First-principles data

r2SCAN with spin–orbit coupling run on Li3Sc3ZrS8 (R-3m) finished: SOC-corrected r2SCAN band gap = 1.60 eV
r2SCAN with spin–orbit coupling run on K2MgBe2Se4 (C2/m) finished: SOC-corrected r2SCAN band gap = 3.30 eV
r2SCAN with spin–orbit coupling run on C₂H₁₆N₄O₁₈P₂U₂ (P-1) finished: SOC-corrected r2SCAN band gap = 2.60 eV
r2SCAN with spin–orbit coupling run on Li2CeS3 (C2/m) finished: SOC-corrected r2SCAN band gap = 1.34 eV
r2SCAN with spin–orbit coupling run on K₅InBr₆ (C2/m) finished: SOC-corrected r2SCAN band gap = 3.82 eV
r2SCAN with spin–orbit coupling run on sodalite-type Li₄Al₃Si₃O₁₂Cl finished: SOC-corrected r2SCAN band gap = 6.02 eV
r2SCAN with spin–orbit coupling run on C10H10N4 (P21212) finished: SOC-corrected r2SCAN band gap = 2.70 eV
r2SCAN with spin–orbit coupling run on C₉H₉N₃O₂S₂ (P-1) finished: SOC-corrected r2SCAN band gap = 3.48 eV